Computed values

[r2SCAN meta-GGA] tetragonal Ni5Cr (P4/mmm): DOS near EF (about ±0.2 eV) = 1.147 states/eV per atom, spin polarization near the Fermi level = -37.83 %, largest atomic spin magnetic moment = 0.825 Bohr magnetons
[r2SCAN meta-GGA] orthorhombic Ge2SiC (Pmm2): DOS near EF (about ±0.2 eV) = 0.204 states/eV per atom, average Fermi velocity = 9.515 10⁵ m/s, unscreened plasma energy averaged over polarisation directions = 5.835 eV, orientationally averaged ρλ figure of merit = 15.17 10⁻¹⁶ Ω m²